Computed values

We ran HSE06 on a Si atom (bonded to 4 Si at 2.34 to 2.58 Å; 2.1 Å from the defect's centre; 6.3 Å into the Si from the interface) at a Si vacancy (charge -1; spin moment 1 μB; 7.7 Å into the Si from the interface) in a stack of SiO2 on Si(001) under 1.5% biaxial compression (remark: one small model of the interface) and found that its intrinsic-atomic-orbital (IAO) charge of Si (ground state) is -0.11 e.

When a Si atom (bonded to 4 N at 1.66 to 1.76 Å; 3.4 Å from the defect's centre; 3.3 Å into the amorphous Si3N4 from the interface at the N face (000-1) of GaN) at an N vacancy (charge -1; 4.0 Å into the amorphous Si3N4 from the interface at the N face (000-1) of GaN) in a stack of Si3N4 on polar GaN surfaces is calculated with HSE06 (remark: one small model of the interface; a bond of the stack has broken), the intrinsic-atomic-orbital (IAO) charge of Si (ground state) is 1.46 e.

We ran HSE06 on a Si atom (bonded to 4 O at 1.57 to 1.71 Å; 3.2 Å from the defect's centre; 2.0 Å into the amorphous SiO2 from the interface) at a Si dangling bond (backed by three C) (charge +1; 0.6 Å into the 4H-SiC from the interface) in a stack of SiO2/4H-SiC(1-100) (remark: one small model of the interface) and found that its intrinsic-atomic-orbital (IAO) charge of Si (ground state) is 1.80 e.

When a Si atom (bonded to 3 O at 1.63 to 1.70 Å and 1 Si at 2.40 Å; 1.3 Å from the defect's centre; 0.7 Å into the amorphous SiO2 from the interface) at an O vacancy (charge 0; 1.9 Å into the amorphous SiO2 from the interface) in a stack of orthorhombic-phase (100) Hf0.5Zr0.5O2 on top of a-SiO2 is calculated with HSE06 (remark: one small model of the interface; the alloy is an ordered stand-in), the intrinsic-atomic-orbital (IAO) charge of Si (ground state) is 1.29 e.

When a Si atom (bonded to 1 H at 1.49 Å and 3 O at 1.60 to 1.63 Å; bonded to the added H; 1.3 Å into the amorphous SiO2 from the interface) at an O vacancy with added H (charge +1; at the interface) in a stack of amorphous HfO2/amorphous SiO2 heterostructure is calculated with HSE06 (remark: one small model of the interface), the intrinsic-atomic-orbital (IAO) charge of Si (ground state) is 1.60 e.

We ran HSE06 on a Si atom (bonded to 3 Si at 2.36 to 2.47 Å; 2.1 Å from the defect's centre; 0.6 Å into the Si0.5Ge0.5 from the interface) at a Si vacancy (charge 0; 2.1 Å into the Si0.5Ge0.5 from the interface) in a stack of coherently strained Si0.5Ge0.5 on (001) silicon (remark: one small model of the interface) and found that its intrinsic-atomic-orbital (IAO) charge of Si (ground state) is -0.01 e.

We ran HSE06 on a Si atom (bonded to 1 F at 1.62 Å, 1 O at 1.62 Å and 2 Si at 2.32 to 2.35 Å; bonded to the added F; 1.1 Å into the Si from the interface) at a regular Si-Si bond with added F (charge 0; spin moment 1 μB; 0.9 Å into the Si from the interface) in a stack of Si4O5N2/Si(001) interface (remark: one small model of the interface; a bond of the stack has broken) and found that its intrinsic-atomic-orbital (IAO) charge of Si (ground state) is 1.09 e.

When a Si atom (bonded to 1 H at 1.67 Å, 3 Si at 2.34 Å and 1 Ge at 2.59 Å; bonded to the added H; 7.8 Å into the Si0.75Ge0.25 from the other interface) at interstitial H (charge -1; 7.7 Å into the Si0.75Ge0.25 from the interface) in a stack of pseudomorphic Si on Si0.75Ge0.25(001) is calculated with HSE06 (remark: one small model of the interface), the intrinsic-atomic-orbital (IAO) charge of Si (ground state) is 0.09 e.